We ran PBEsol on HSE06 geometries on Si on Hf's site next to Si on Hf's site in HfO2 (space group Pca21) (charge +1, spin 1/2, about C1 symmetry, nucleus: Hf with 7 O at 2.04 to 2.32 Å, 2.32 Å from the atom with the most spin) (remark: a lower, rearranged state exists; the electron may be partly the host's own; the isotropic part lacks core polarization) and found that its Hf-177 isotropic HFCC is -9.02 MHz and its ¹⁷⁷Hf dipolar HFC A_dip (A∥ = A_iso + 2A_dip) is -0.39 MHz.